{"compound": "In8P7N", "space_group": "No. 156", "method": "hybrid DFT (HSE06)", "remark": "doubtful: it includes the strain energy of another functional's geometry", "energy of mixing ΔE_mix (reference states: InN and InP, both in space group P63mc) [meV/atom]": 51.21}